Calculated properties

Compound	Symmetry	lab value	Theory	Remark	Result
YIn3Cl6	R-3	-	r²SCAN+rVV10	-	ρ 3.37 g/cm3; E_hull (compound itself excluded from the hull) 61 meV/atom; crystal binding energy relative to isolated atoms 3.66 eV/atom
Al9BaCo2	P6/mmm	-	DFT-r2SCAN	-	volume per atom 17.7 Å^3/atom
NaTe2Tl	I4/mcm	-	r²SCAN+rVV10	-	ρ 6.43 g/cm3; E_hull (compound itself excluded from the hull) 58 meV/atom; crystal binding energy relative to isolated atoms 2.63 eV/atom
Ag3Ni2F7	Amm2	-	r²SCAN+U	-	max. atomic moment 1.74 μB; volume magnetization μ_0M 0.00 T; E(lowest non-FM order) − E(FM) -5 meV per magnetic atom
Co3TeO6 (tricobalt tellurate)	R3	-	r²SCAN+U+rVV10	the magnetic order is undecided	net magnetization 0.00 μB/atom
NiMnS2	P3m1	-	DFT-HSE06	-	calculated minimum direct band gap 1.39 eV
BaMoO3	C2/c	BaMoO3 (cubic perovskite, Pm-3m): density = 7.08 g/cm³ (theoretical density)	r²SCAN+U	-	ρ 6.62 g/cm3; E_hull (compound itself excluded from the hull) 36 meV/atom
ZrI2	R3m	-	r²SCAN+rVV10	-	ρ 6.18 g/cm3; E_hull (compound itself excluded from the hull) 24 meV/atom; crystal binding energy relative to isolated atoms 3.99 eV/atom